DFT results

r²SCAN with semicore states gives an O atom (bonded to 1 Ga and 2 Zn at 1.87 to 1.96 Å) in amorphous gallium-zinc oxide (2:1 Ga:Zn) (defect-free quenched configuration #8) (remark: such values missed their lab check; a learned potential made the glass; the sign means little, as η is near 1) a ¹⁷O QCC (C_Q) of -3.82 MHz.